DFT results

- PtPdSe4 in P21/c, Cu substituting for Pd, 1 in 4: DFT-PBEsol (remark: doubtful: it includes the strain energy of another functional's geometry) substitution energy E_sub 0.80 eV
- Mg2Hf3O8 in P6_3mc, Cu dopant on a Mg site (Cu_Mg) (4-fold site), 1 in 4: DFT-r2SCAN substitution energy E_sub 5.38 eV
- CaCl2 in R-3m, Br substituting for Cl, 1 in 32: r²SCAN+D3(BJ) substitution energy E_sub 0.44 eV
- Cd4HgS5 in Cm, Cl substituting for S (site 3 of 5), 1 in 15: SevenNet-0 (machine-learned potential) substitution energy E_sub -0.81 eV